{"compound": "double perovskite MgO6Sr2W", "space_group": "No. 87", "system": "O vacancy, site 8h at 0.22 0.29 0", "method": "r2SCAN with HSE06 band edges", "remark": "further charges may be stable", "emission width at 300 K (hole capture at charge +1) [eV]": 0.71}
{"compound": "SrCa2P2", "space_group": "P-3m1", "system": "Mn on Ca's site", "method": "r2SCAN+rVV10 with HSE06 band edges", "emission width at 300 K (electron capture at charge +1) [eV]": 0.31}
{"compound": "Na2PtSe2", "space_group": "No. 36", "system": "Pt interstitial", "method": "r2SCAN with HSE06 band edges", "remark": "further charges may be stable", "emission width at 300 K (electron capture at charge +1) [eV]": 0.24}
{"compound": "Mg3WO6", "space_group": "R-3", "system": "interstitial H", "method": "r2SCAN with HSE06 band edges", "emission width at 300 K (hole capture at charge 0) [eV]": 0.73}
{"compound": "WMoSe2S2", "space_group": "P-6m2", "system": "F on Se's site", "method": "r2SCAN+rVV10 with HSE06 band edges", "emission width at 300 K (hole capture at charge 0) [eV]": 0.33}
{"compound": "ordered MgTe0.25Se0.75", "space_group": "No. 160", "system": "F-for-Se substitution, site 3a at 0 0 0.81", "method": "r2SCAN+rVV10 with HSE06 band edges", "emission width at 300 K (hole capture at charge 0) [eV]": 0.58}
{"compound": "Ba2Mg(BO3)2", "space_group": "R-3m", "system": "Si on B's site", "method": "r2SCAN with HSE06 band edges", "emission width at 300 K (hole capture at charge 0) [eV]": 0.91}
{"compound": "AlNOZn", "space_group": "No. 26", "system": "Li-for-Zn substitution", "method": "r2SCAN with HSE06 band edges", "remark": "further charges may be stable", "emission width at 300 K (electron capture at charge 0) [eV]": 0.60}
{"compound": "N2SiSr", "space_group": "No. 14", "system": "N vacancy, site 4e at 0.29 0.09 0.92", "method": "r2SCAN with HSE06 band edges", "emission width at 300 K (hole capture at charge 0) [eV]": 0.66}
{"compound": "BaLaAuSeS2", "space_group": "Cmcm", "system": "Zr on La's site", "method": "r2SCAN+rVV10 with HSE06 band edges", "remark": "further charges may be stable", "emission width at 300 K (hole capture at charge 0) [eV]": 0.35}
{"compound": "Ca2Ti3O8", "space_group": "C2/m", "system": "Nb on Ti's site, site 4h at 0 0.27 0.5", "method": "r2SCAN with HSE06 band edges", "remark": "further charges may be stable", "emission width at 300 K (hole capture at charge 0) [eV]": 0.65}
{"compound": "AgAlMg2Te4", "space_group": "No. 121", "system": "vanadium-for-Mg substitution", "method": "r2SCAN+rVV10 with HSE06 band edges", "remark": "further charges may be stable", "emission width at 300 K (electron capture at charge +1) [eV]": 0.29}